First-principles data

At the DFT (r2SCAN) level, a BaYSi4N7(10-11) slab (No. 186) (remark: may be polar) shows a γ_surf of 2.14 J/m^2. At the r2SCAN+rVV10 level, a ZnSnBi2(112) slab (No. 122) shows a γ_surf of 0.55 J/m^2. At the DFT (r2SCAN) level, a ScMo2O6(010) slab (No. 14) shows a γ_surf of 1.06 J/m^2. According to DFT (r2SCAN), the (331) surface of half-Heusler TaCoSn (F-43m) (no spin) (remark: may be polar) has a γ_surf of 2.51 J/m^2.